Nᵢ in diamond (C) (charge state -1, free-carrier scattering neglected, defect concentration 1 × 10²⁰ cm⁻³) was studied in HSE06 (partly with r2SCAN force constants) + T-matrix and Boltzmann transport (remark: the same calculation in r2SCAN missed its lab check on dopants that give free carriers; from a small supercell, whose images affect the defect strongly), where its mean phonon-defect scattering rate (4 THz) equals 0.15 ns⁻¹, its mean phonon-defect scattering rate (6 THz) equals 0.93 ns⁻¹, its mean phonon-defect scattering rate (8 THz) equals 4.6 ns⁻¹, its mean phonon-defect scattering rate (12 THz) equals 81 ns⁻¹, its mean phonon-defect scattering rate (16 THz) equals 100 ns⁻¹ and its mean phonon-defect scattering rate (24 THz) equals 89 ns⁻¹.

Within r2SCAN + T-matrix and Boltzmann transport, Be_Si in 4H-SiC (space group P6₃mc, hexagonal) (4H phase, 1×10²⁰ cm⁻³ defects on Si h sites, charge state -2, without free-carrier scattering) (remark: this method missed its lab check on dopants that give free carriers; the defect's scattering is probably a little low; the change in the bonds probably reaches beyond the atoms calculated) is found to have a mean phonon-defect scattering rate (2 THz) of 0.056 ns⁻¹, a mean phonon-defect scattering rate (3 THz) of 0.27 ns⁻¹, a mean phonon-defect scattering rate (4 THz) of 0.80 ns⁻¹, a mean phonon-defect scattering rate (6 THz) of 4.1 ns⁻¹, a mean phonon-defect scattering rate (8 THz) of 19 ns⁻¹ and a mean phonon-defect scattering rate (12 THz) of 77 ns⁻¹.

Within PBEsol (partly with r2SCAN force constants) + T-matrix and Boltzmann transport, Cr_Al in w-AlN (1 × 10^20 defects per cm^3, each with charge +1 and 2 unpaired electrons, no phonon scattering by free carriers) (remark: the same calculation in r2SCAN missed its lab check on dopants that give free carriers; the defect's scattering is probably a little low; leaves out scattering by the defect's spin or reorientation) is found to have a mean phonon-defect scattering rate (2 THz) of 0.28 ns⁻¹, a mean phonon-defect scattering rate (3 THz) of 1.8 ns⁻¹, a mean phonon-defect scattering rate (4 THz) of 9.3 ns⁻¹, a mean phonon-defect scattering rate (6 THz) of 110 ns⁻¹, a mean phonon-defect scattering rate (8 THz) of 66 ns⁻¹ and a mean phonon-defect scattering rate (12 THz) of 59 ns⁻¹.

Within PBEsol (partly with r2SCAN force constants) + T-matrix and Boltzmann transport, Feᵢ in bixbyite In₂O₃ (space group Ia3̄, cubic) (1 × 10^20 defects per cm^3, each with charge +2 and 4 unpaired electrons, no phonon scattering by free carriers) (remark: the same calculation in r2SCAN missed its lab check on dopants that give free carriers; the defect's scattering is probably a little low; leaves out scattering by the defect's spin or reorientation; rough, as an atom is too loosely held to be harmonic) is found to have a mean phonon-defect scattering rate (0.5 THz) of 0.26 ns⁻¹, a mean phonon-defect scattering rate (1 THz) of 11 ns⁻¹, a mean phonon-defect scattering rate (1.5 THz) of 64 ns⁻¹, a mean phonon-defect scattering rate (2 THz) of 150 ns⁻¹, a mean phonon-defect scattering rate (3 THz) of 110 ns⁻¹ and a mean phonon-defect scattering rate (4 THz) of 88 ns⁻¹.

Ge on B's site in BN (space group F-43m) (charge +1, no free-carrier scattering, 1e20 defects/cm³) was studied in PBEsol (partly with r2SCAN force constants) + T-matrix and Boltzmann transport (remark: the same calculation in r2SCAN missed its lab check on dopants that give free carriers; the defect's scattering is probably a little low; from a small supercell, whose images affect the defect strongly), where its mean phonon-defect scattering rate (3 THz) equals 0.83 ns⁻¹, its mean phonon-defect scattering rate (4 THz) equals 3.6 ns⁻¹, its mean phonon-defect scattering rate (6 THz) equals 71 ns⁻¹, its mean phonon-defect scattering rate (8 THz) equals 550 ns⁻¹, its mean phonon-defect scattering rate (12 THz) equals 83 ns⁻¹ and its mean phonon-defect scattering rate (16 THz) equals 87 ns⁻¹.

Within HSE06 (partly with r2SCAN force constants) + T-matrix and Boltzmann transport, Pb on Si's site in diamond cubic Si (space group Fd-3m) (neutral, 1e20 defects/cm³) (remark: the same calculation in r2SCAN missed its lab check) is found to have a mean phonon-defect scattering rate (1 THz) of 1.9 ns⁻¹, a mean phonon-defect scattering rate (1.5 THz) of 31 ns⁻¹, a mean phonon-defect scattering rate (2 THz) of 900 ns⁻¹, a mean phonon-defect scattering rate (3 THz) of 46 ns⁻¹, a mean phonon-defect scattering rate (4 THz) of 70 ns⁻¹ and a mean phonon-defect scattering rate (6 THz) of 89 ns⁻¹.

Within HSE06 (partly with r2SCAN force constants) + T-matrix and Boltzmann transport, Li on Ga's site in zinc-blende GaAs (space group F-43m) (charge -2, no free-carrier scattering, 1e20 defects/cm³) (remark: the same calculation in r2SCAN missed its lab check on dopants that give free carriers; the defect's scattering is probably a little low; the change in the bonds probably reaches beyond the atoms calculated; from a small supercell, whose images affect the defect strongly) is found to have a mean phonon-defect scattering rate (0.5 THz) of 0.055 ns⁻¹, a mean phonon-defect scattering rate (1 THz) of 1.1 ns⁻¹, a mean phonon-defect scattering rate (1.5 THz) of 9.8 ns⁻¹, a mean phonon-defect scattering rate (2 THz) of 50 ns⁻¹, a mean phonon-defect scattering rate (3 THz) of 46 ns⁻¹ and a mean phonon-defect scattering rate (4 THz) of 58 ns⁻¹.

W_Ge in Ge-I (charge state 0, 2 unpaired spins, defect concentration 1e20 cm⁻³) was studied in PBEsol (partly with r2SCAN force constants) + T-matrix and Boltzmann transport (remark: the same calculation in r2SCAN missed its lab check; leaves out scattering by the defect's spin or reorientation; from a small supercell, whose images affect the defect strongly; the host's gap nearly or wholly closes in this functional), where its mean phonon-defect scattering rate (0.5 THz) equals 0.11 ns⁻¹, its mean phonon-defect scattering rate (1 THz) equals 2.7 ns⁻¹, its mean phonon-defect scattering rate (1.5 THz) equals 90 ns⁻¹, its mean phonon-defect scattering rate (2 THz) equals 110 ns⁻¹, its mean phonon-defect scattering rate (3 THz) equals 66 ns⁻¹ and its mean phonon-defect scattering rate (4 THz) equals 16 ns⁻¹.

In_Be in wurtzite BeO (space group P6₃mc, hexagonal) (charge state -1, free-carrier scattering neglected, defect concentration 1 × 10²⁰ cm⁻³) was studied in PBEsol (partly with r2SCAN force constants) + T-matrix and Boltzmann transport (remark: the same calculation in r2SCAN missed its lab check on dopants that give free carriers; the defect's scattering is probably a little low; from a small supercell, whose images affect the defect strongly), where its mean phonon-defect scattering rate (3 THz) equals 500 ns⁻¹, its mean phonon-defect scattering rate (4 THz) equals 330 ns⁻¹, its mean phonon-defect scattering rate (6 THz) equals 82 ns⁻¹, its mean phonon-defect scattering rate (8 THz) equals 150 ns⁻¹, its mean phonon-defect scattering rate (12 THz) equals 200 ns⁻¹ and its mean phonon-defect scattering rate (16 THz) equals 220 ns⁻¹.

As_Zn in rhombohedral ZnInGaO₄ (space group R3m, rhombohedral) (ordered host, 1×10²⁰ defects per cm³ in charge state +1, excluding free-carrier scattering) was studied in HSE06 (partly with r2SCAN force constants) + T-matrix and Boltzmann transport (remark: the same calculation in r2SCAN missed its lab check on dopants that give free carriers; the defect's scattering is probably a little low; the real, disordered material conducts heat much less well), where its mean phonon-defect scattering rate (0.5 THz) equals 0.13 ns⁻¹, its mean phonon-defect scattering rate (1 THz) equals 2.9 ns⁻¹, its mean phonon-defect scattering rate (1.5 THz) equals 36 ns⁻¹, its mean phonon-defect scattering rate (2 THz) equals 210 ns⁻¹, its mean phonon-defect scattering rate (3 THz) equals 72 ns⁻¹ and its mean phonon-defect scattering rate (4 THz) equals 78 ns⁻¹.

Within r2SCAN + T-matrix and Boltzmann transport, As_P in zincblende BP (space group F4̄3m, cubic) (neutral point defects, number density 1·10²⁰ cm⁻³) (remark: this method missed its lab check) is found to have a mean phonon-defect scattering rate (1.5 THz) of 0.076 ns⁻¹, a mean phonon-defect scattering rate (2 THz) of 0.26 ns⁻¹, a mean phonon-defect scattering rate (3 THz) of 1.8 ns⁻¹, a mean phonon-defect scattering rate (4 THz) of 9.7 ns⁻¹, a mean phonon-defect scattering rate (6 THz) of 210 ns⁻¹ and a mean phonon-defect scattering rate (8 THz) of 86 ns⁻¹.

Al_Ga in β-Ga₂O₃ (space group C2/m, monoclinic) (tet. Ga position, uncharged, defect conc. 1E20 cm-3) was studied in HSE06 (partly with r2SCAN force constants) + T-matrix and Boltzmann transport (remark: the same calculation in r2SCAN missed its lab check), where its mean phonon-defect scattering rate (1.5 THz) equals 0.19 ns⁻¹, its mean phonon-defect scattering rate (2 THz) equals 0.73 ns⁻¹, its mean phonon-defect scattering rate (3 THz) equals 3.2 ns⁻¹, its mean phonon-defect scattering rate (4 THz) equals 16 ns⁻¹ and its mean phonon-defect scattering rate (6 THz) equals 48 ns⁻¹.

Y_In in zincblende InP (neutral point defects, number density 1·10²⁰ cm⁻³) was studied in HSE06 (partly with r2SCAN force constants) + T-matrix and Boltzmann transport (remark: the same calculation in r2SCAN missed its lab check), where its mean phonon-defect scattering rate (0.5 THz) equals 0.094 ns⁻¹, its mean phonon-defect scattering rate (1 THz) equals 2.2 ns⁻¹, its mean phonon-defect scattering rate (1.5 THz) equals 25 ns⁻¹, its mean phonon-defect scattering rate (2 THz) equals 41 ns⁻¹ and its mean phonon-defect scattering rate (3 THz) equals 11 ns⁻¹.

Pᵢ in zincblende Ge₀.₅Si₀.₅ (space group F4̄3m, cubic) (ordered host, 1×10²⁰ defects per cm³ in charge state +1, excluding free-carrier scattering) was studied in PBEsol (partly with r2SCAN force constants) + T-matrix and Boltzmann transport (remark: the same calculation in r2SCAN missed its lab check on dopants that give free carriers; from a small supercell, whose images affect the defect strongly; the real, disordered material conducts heat much less well; the force constants are rough), where its mean phonon-defect scattering rate (0.5 THz) equals 0.0086 ns⁻¹, its mean phonon-defect scattering rate (1 THz) equals 0.18 ns⁻¹, its mean phonon-defect scattering rate (1.5 THz) equals 2.8 ns⁻¹, its mean phonon-defect scattering rate (2 THz) equals 110 ns⁻¹, its mean phonon-defect scattering rate (3 THz) equals 87 ns⁻¹ and its mean phonon-defect scattering rate (4 THz) equals 120 ns⁻¹.

Within PBEsol (partly with r2SCAN force constants) + T-matrix and Boltzmann transport, Ca_Al in α-Al₂O₃ (space group R3̄c, rhombohedral) (charge state -1, free-carrier scattering neglected, defect concentration 1 × 10²⁰ cm⁻³) (remark: the same calculation in r2SCAN missed its lab check on dopants that give free carriers; the defect's scattering is probably a little low) is found to have a mean phonon-defect scattering rate (2 THz) of 0.56 ns⁻¹, a mean phonon-defect scattering rate (3 THz) of 3.6 ns⁻¹, a mean phonon-defect scattering rate (4 THz) of 22 ns⁻¹, a mean phonon-defect scattering rate (6 THz) of 140 ns⁻¹, a mean phonon-defect scattering rate (8 THz) of 110 ns⁻¹ and a mean phonon-defect scattering rate (12 THz) of 150 ns⁻¹.

A vacancy on Zn's site in wurtzite ZnO (charge state -2, free-carrier scattering neglected, defect concentration 1 × 10²⁰ cm⁻³) was studied in HSE06 (partly with r2SCAN force constants) + T-matrix and Boltzmann transport (remark: the same calculation in r2SCAN missed its lab check on dopants that give free carriers; the defect's scattering is probably a little low; a lower structure may have been missed; this charge state may not be the stable one; rough, as an atom is too loosely held to be harmonic), where its mean phonon-defect scattering rate (1.5 THz) equals 51 ns⁻¹, its mean phonon-defect scattering rate (2 THz) equals 47 ns⁻¹, its mean phonon-defect scattering rate (3 THz) equals 95 ns⁻¹ and its mean phonon-defect scattering rate (4 THz) equals 89 ns⁻¹.

Within HSE06 (partly with r2SCAN force constants) + T-matrix and Boltzmann transport, P_N in hexagonal GaN (neutral point defects, number density 1·10²⁰ cm⁻³) (remark: the same calculation in r2SCAN missed its lab check) is found to have a mean phonon-defect scattering rate (1 THz) of 0.025 ns⁻¹, a mean phonon-defect scattering rate (1.5 THz) of 0.14 ns⁻¹, a mean phonon-defect scattering rate (2 THz) of 0.55 ns⁻¹, a mean phonon-defect scattering rate (3 THz) of 5.9 ns⁻¹, a mean phonon-defect scattering rate (4 THz) of 66 ns⁻¹ and a mean phonon-defect scattering rate (6 THz) of 42 ns⁻¹.

Within r2SCAN + T-matrix and Boltzmann transport, Sb on B's site in cubic BAs (space group F-43m) (charge +2, no free-carrier scattering, 1e20 defects/cm³) (remark: this method missed its lab check on dopants that give free carriers) is found to have a mean phonon-defect scattering rate (1.5 THz) of 0.91 ns⁻¹, a mean phonon-defect scattering rate (2 THz) of 4.6 ns⁻¹, a mean phonon-defect scattering rate (3 THz) of 250 ns⁻¹, a mean phonon-defect scattering rate (4 THz) of 73 ns⁻¹, a mean phonon-defect scattering rate (6 THz) of 62 ns⁻¹ and a mean phonon-defect scattering rate (8 THz) of 42 ns⁻¹.

S_O in monoclinic HfO₂ (O site with CN = 3, charge 0, relaxed off-site S, defect conc. 1E20/cm³) was studied in r2SCAN + T-matrix and Boltzmann transport (remark: this method missed its lab check; the host's anharmonic force constants fit less well than usual), where its mean phonon-defect scattering rate (1.5 THz) equals 2.2 ns⁻¹, its mean phonon-defect scattering rate (2 THz) equals 9.5 ns⁻¹, its mean phonon-defect scattering rate (3 THz) equals 54 ns⁻¹, its mean phonon-defect scattering rate (4 THz) equals 66 ns⁻¹, its mean phonon-defect scattering rate (6 THz) equals 100 ns⁻¹ and its mean phonon-defect scattering rate (8 THz) equals 120 ns⁻¹.

As_Ga in 3C-GaP (charge state +2, free-carrier scattering neglected, defect concentration 1 × 10²⁰ cm⁻³) was studied in PBEsol (partly with r2SCAN force constants) + T-matrix and Boltzmann transport (remark: the same calculation in r2SCAN missed its lab check on dopants that give free carriers; the defect's scattering is probably a little low), where its mean phonon-defect scattering rate (0.5 THz) equals 0.0017 ns⁻¹, its mean phonon-defect scattering rate (1 THz) equals 0.031 ns⁻¹, its mean phonon-defect scattering rate (1.5 THz) equals 0.17 ns⁻¹, its mean phonon-defect scattering rate (2 THz) equals 1.7 ns⁻¹ and its mean phonon-defect scattering rate (3 THz) equals 39 ns⁻¹.

Within r2SCAN + T-matrix and Boltzmann transport, Ga_Al in cubic AlAs (neutral point defects, number density 1·10²⁰ cm⁻³) (remark: this method missed its lab check) is found to have a mean phonon-defect scattering rate (0.5 THz) of 0.0054 ns⁻¹, a mean phonon-defect scattering rate (1 THz) of 0.11 ns⁻¹, a mean phonon-defect scattering rate (1.5 THz) of 0.85 ns⁻¹, a mean phonon-defect scattering rate (2 THz) of 6.4 ns⁻¹, a mean phonon-defect scattering rate (3 THz) of 32 ns⁻¹ and a mean phonon-defect scattering rate (4 THz) of 17 ns⁻¹.

Within PBEsol (partly with r2SCAN force constants) + T-matrix and Boltzmann transport, As on Al's site in zinc-blende AlP (space group F-43m) (charge +2, no free-carrier scattering, 1e20 defects/cm³) (remark: the same calculation in r2SCAN missed its lab check on dopants that give free carriers; the defect's scattering is probably a little low) is found to have a mean phonon-defect scattering rate (1 THz) of 0.17 ns⁻¹, a mean phonon-defect scattering rate (1.5 THz) of 1.1 ns⁻¹, a mean phonon-defect scattering rate (2 THz) of 4.4 ns⁻¹, a mean phonon-defect scattering rate (3 THz) of 43 ns⁻¹, a mean phonon-defect scattering rate (4 THz) of 79 ns⁻¹ and a mean phonon-defect scattering rate (6 THz) of 40 ns⁻¹.

Ge_In in w-InN (charge state +1, free-carrier scattering neglected, defect concentration 1 × 10²⁰ cm⁻³) was studied in PBEsol (partly with r2SCAN force constants) + T-matrix and Boltzmann transport (remark: the same calculation in r2SCAN missed its lab check on dopants that give free carriers; the defect's scattering is probably a little low; the host's gap nearly or wholly closes in this functional), where its mean phonon-defect scattering rate (0.5 THz) equals 0.012 ns⁻¹, its mean phonon-defect scattering rate (1 THz) equals 0.19 ns⁻¹, its mean phonon-defect scattering rate (1.5 THz) equals 1.0 ns⁻¹, its mean phonon-defect scattering rate (2 THz) equals 3.6 ns⁻¹, its mean phonon-defect scattering rate (3 THz) equals 29 ns⁻¹ and its mean phonon-defect scattering rate (4 THz) equals 54 ns⁻¹.

Within PBEsol (partly with r2SCAN force constants) + T-matrix and Boltzmann transport, Liᵢ in β-Si₃N₄ (space group P6₃/m, hexagonal) (charge state +1, free-carrier scattering neglected, defect concentration 1 × 10²⁰ cm⁻³) (remark: the same calculation in r2SCAN missed its lab check on dopants that give free carriers; the defect's scattering is probably a little low; this method makes the pure crystal's conductivity far too high; rough, as an atom is too loosely held to be harmonic) is found to have a mean phonon-defect scattering rate (2 THz) of 0.16 ns⁻¹, a mean phonon-defect scattering rate (3 THz) of 61 ns⁻¹, a mean phonon-defect scattering rate (4 THz) of 2.9 ns⁻¹, a mean phonon-defect scattering rate (6 THz) of 8.5 ns⁻¹, a mean phonon-defect scattering rate (8 THz) of 44 ns⁻¹ and a mean phonon-defect scattering rate (12 THz) of 10 ns⁻¹.